First-principles data

r²SCAN+rVV10 gives the band of the O-H stretch of weakly hydrogen-bonded OH bonded to Si (one mode per cell) at the reacting site before the step O-H* + O-HfI3* → (O)2HfI2* + HI (earlier: HfI4 binds at O-H and loses I as HI) on amorphous SiO$_2$ surface model (OH coverage = 4.1 nm⁻²) (cell area 1.5 nm²) (remark: one small patch, and a learned potential made the glass) an average length of the stretching bonds of 0.969 Å, an axial component of the bond's Cartesian interatomic force constant of 45.7 eV/Å² and a d$_{HB}$(H···I) of 2.75 Å.